- cubic Pt (#229): DFT-PBEsol density 21.38 g/cm³, mean distance to the nearest neighbour 2.700 Å, lattice constant a 3.118 Å, mean distance from the Pt site to its 8 nearest neighbours 2.700 Å [experiment: Pt (cubic, Fm-3m): density = 21.5 g/cm³ (298 K)]
- cubic HgPbCs2Cl6 (#225), uniaxial strain ∥ [111]: -1.2%: DFT-HSE06 computed band gap 2.21 eV